Computed values

According to DFT-r2SCAN, Sc6IrAs2 (space group P-62m) has a net spin magnetic moment including spin–orbit interaction of 3.54 μB per formula unit.